The neutral vanadium vacancy in Ti2V2C3N (space group R-3m) (32-atom cell, from the pure elements) was studied in DFT (PBEsol), where its E_f equals 5.7 eV.
Within hybrid DFT (HSE06), the (110) surface of Ag2In2GeO6 (space group C2/m) (9.4 Å film) is found to have a computed minimum direct band gap of 2.140 eV.
Within r2SCAN+rVV10, CdPbS2 (space group P4/mmm) is found to have a ρ_calc of 6.859 g cm⁻³, a mean NN distance of 2.851 angstrom, an average bond length from Pb to its 6 closest atoms of 2.853 angstrom and an average bond length from Cd to its 6 closest atoms of 2.853 angstrom.
Within DFT-LDA, the neutral O vacancy (next to 3 Al) in ordered In1.5Al0.5O3 (space group P-6m2) (30-atom cell, from the pure elements) (remark: doubtful: it includes the strain energy of another functional's geometry) is found to have an E_f of 5.6 eV.
Within HSE06+D3(BJ), Cu2Te (space group Cmcm) (remark: doubtful: it includes the strain energy of another functional's geometry) is found to have a formation energy from the elements of 0.1 eV/atom. When Cu2Te (phase not stated) is measured, the formation enthalpy is -10 kcal/mol (298 K).
Within hybrid DFT (HSE06), Cu-site Ru in CuPN2 (space group I-42d) (10% Ru) is found to have a computed occupied-unoccupied gap of 1.184 eV, a cell spin magnetic moment of 1 μ_B and a highest spin magnetic moment among all atomic sites of 0.737 μ_B.
A two-dimensional crystal of InSbS (space group C2/m) (2 layers) was studied in PET-OMat-S+D3(BJ) (machine-learned potential), where its cleavage energy E_cl equals 0.4 J/m².
Within CHGNet 0.3.0 (machine-learned potential), a (110)-oriented RuCo4Ni surface (space group Amm2) (6.4 Å film) is found to have a specific surface energy of 1.8 J/m².
WVMo2Se8 (space group Cm) was studied in MACE-MPA-0 (machine-learned potential) (remark: doubtful: it includes the strain energy of another functional's geometry), where its E_mix (ref. WV3Se8 and WMo3Se8, both Cm) equals 11.05 meV atom⁻¹.
Within PBEsol+DMFT, a (100)-oriented trirutile Ta2VO6 surface (9.5 Å film) (remark: not the ground state) is found to have a maximum long-time d-shell magnetic moment in the paramagnetic phase of 2.918 μ_B and a largest unscreened (instantaneous) d-shell local moment of 3.005 μ_B.
Within DFT (PBEsol), Sn4Ge4SeSTe6 (space group P-1) is found to have an atomic volume of 27 Å^3/atom.
Within DFT (r2SCAN), Cs-site Na in Cs2WClBr5 (space group I4mm) (1 in 8) is found to have a density of states within about 0.4 eV of the Fermi energy of 0.847 states/eV per atom.
Y2Sc3GaN6 (space group C2/m) was studied in hybrid DFT (HSE06), where its computed width of the largest electronic gap close to E_F equals 1.361 eV and its computed occupied-unoccupied gap equals 1.361 eV.
Within DFT (PBEsol), Cd-site Er in rock-salt CdS (space group Fm-3m) (1 in 16) is found to have a substitution energy of -3.5 eV.
Within hybrid DFT (HSE06), V5Te4 (space group I4/m) (remark: doubtful) is found to have a highest spin magnetic moment among all atomic sites of 2.544 μ_B.
Within DFT (r2SCAN), Nb4Cr2RuPd (space group Pm) is found to have a density of states within about 0.4 eV of the Fermi energy of 0.754 states/eV per atom, a degree of spin polarisation around E_F of -0.52 % and a highest spin magnetic moment among all atomic sites of 2.258 μ_B.
Na2PbMnCl6 (space group R3) was studied in DFT-LDA, where its highest spin magnetic moment among all atomic sites equals 4.763 μ_B.
The (100) surface of V3W3Mo2 (space group Immm) (6.1 Å film) was studied in hybrid DFT (HSE06), where its E_vac − E_F equals 4.0 eV.
Te-site Bi (4-fold site) in MoSn3S4Te4 (space group Cm) (1 in 8) was studied in DFT-LDA (remark: doubtful: the cells may differ in a second way, such as a distortion that only some of them made, so their differences needn't come from the stated change), where its density of states within about 0.4 eV of the Fermi energy equals 0.468 states/eV per atom.
The neutral Zr vacancy (site 1 of 2) in ordered Hf0.25Zr0.75N (space group P-6m2) (32-atom cell) was studied in rev-vdW-DF2, where its density of states within about 0.4 eV of the Fermi energy equals 0.273 states/eV per atom.
a (010)-oriented GaAlAsSb surface (space group Pmc21) (21.6 Å film) was studied in WC, where its ionization energy equals 4.6 eV.
Within GW (G0W0 from r2SCAN), MgCd2O3 (space group Cc) is found to have a computed minimum direct band gap of 1.726 eV.
Within DFT (r2SCAN), SmNi2B2C (space group I4/mmm) is found to have a density of states within about 0.2 eV of the Fermi energy of 0.954 states/eV per atom, a degree of spin polarisation around E_F of 70.54 % and a highest spin magnetic moment among all atomic sites of 5.155 μ_B.
A neutral Te vacancy (site 1 of 6) in WMo3S2Te6 (space group Pm) (24-atom cell, from the pure elements) was studied in rVV10, where its E_f equals 2.4 eV.